First-principles data

formula & system & functional & remark & mean S-Y ICOHP (added S bonded to 3 Y) [eV] & mean S-Y bond order ICOBI (added S bonded to 3 Y) \\
\hline
initially bare bixbyite Y2O3(111), after replacing 0.5 O per nm² by S & 1.94 nm² cell & r²SCAN+rVV10 & from a provisional projection & -3.50 & 0.64 \\